First-principles data

Within r2SCAN-D4//ωB97X-D3(BJ), gaseous Si(CH2SiMe3)(OMe)3 (name: trimethoxy(trimethylsilylmethyl)silane) (remark: not checked against measurements) is found to have a vertical ionization energy of 8.87 eV and an adiabatic ionization energy (AIE) with the cation as a loose complex of fragments of 8.12 eV.

gaseous AlMe2(iPr) (name: isopropyldimethylaluminium) was studied in CCSD(T)//ωB97X-D3(BJ), where its vertical ionization energy equals 8.96 eV and its adiabatic ionization energy (AIE) equals 8.03 eV.